Computed values

[DFT-r2SCAN] Ni13Ga3Ge6 [P3121]: r.m.s. velocity on the Fermi surface = 2.22 10⁵ m/s, intraband plasma frequency for a-axis polarisation = 1.82 eV, plasma frequency ωp along b = 1.82 eV, c-axis plasma energy ħω_p = 2.51 eV
[DFT-r2SCAN] rhombohedral HfEuN2 [R-3m]: shear modulus = 133 GPa, E-modulus = 320 GPa
[DFT-r2SCAN] triclinic CrTe7S8O32 [P1] (remark: the magnetic order is undecided): maximum atomic magnetic moment μ_max = 2.31 μB, volume magnetization μ0M = 0.03 T, energy by which FM order is favored over the best competing order = 0.0 meV per magnetic atom
[r2SCANh] monoclinic NbBi3La12O28 [P2/m], without spin polarization: mean atomic volume = 15.7 Å³/atom
[DFT-r2SCAN] tetragonal BeZnSe2 [I-42d]: shear modulus = 41 GPa, E-modulus = 104 GPa
[r2SCAN+rVV10] triclinic AgC2S2O6F6 [P-1]: maximum atomic magnetic moment μ_max = 0.48 μB, volume magnetization μ0M = 0.00 T, energy by which FM order is favored over the best competing order = -41 meV per magnetic atom
[DFT-r2SCAN] monoclinic Tm2Si9B36C [Cm]: mean atomic volume = 10.1 Å³/atom
[G0W0 with the Wannier-Mott model (from r2SCAN)] tetragonal Zn4RbP3 [P4/mmm]: lowest direct exciton energy (G0W0+BSE) = 1.03 eV